Calculations on Ba4Th3O10 [Pbca] with r2SCAN yield a net spin moment of 0.00 μB per atom.

Calculations on Cu5 Na1 Si5 Sr3 Th2 [R3m] with r²SCAN+rVV10 yield an atomic volume of 22.9 Å3/atom.

With r2SCAN, we obtain for a (01-18) slab of Hf2 Lu1 N2 [R-3m] a surface energy γ of 1.92 J/m^2.

With r2SCAN, we obtain for Nb4SiC3 MAX phase a modulus of rigidity of 136 GPa and an E of 345 GPa.

With HSE06, we obtain for F1 In1 Ra2 Sb2 [P2_12_12_1] a calculated band gap of 1.47 eV.

Measurements on Ni(IO3)2 (phase not stated) find a formation enthalpy of -124.5 kcal/mol (298 K). With r²SCAN+U, we obtain for nickel(II) iodate (Ni(IO3)2) [Pa-3] an E_f of -0.59 eV per atom.

With r2SCAN, we obtain for Al2 Th1 [I4_1/amd] a net spin moment of 0.00 μB per atom.

Calculations on interstitial hydrogen (H_i) in As3 Ba1 Rh6 Si1 [P-6m2] with r2SCAN yield an interstitial hydrogen binding energy of -0.62 eV, a ΔV_rel(H_i) of 3.3 Å³ and a total magnetic moment of the cell with one extra H atom relative to the pristine cell of 0.00 Bohr magnetons.

With r2SCAN, we obtain for the (110) surface of Cu3Al2 [I4/mmm] (slab: large) an Ead of Cl using r²SCAN of -0.95 eV.

With r2SCAN, we obtain for Cu17 Ir1 P9 [I-4m2] an E_f of -0.13 eV per atom.

Calculations on La23 O48 Ru1 [Pm] with r2SCAN yield an atomic volume of 15.4 Å3/atom.

Calculations on Bi2 O4 Se1 Zr1 [P4/mmm] with r2SCAN yield a net spin moment of 0.00 μB per atom.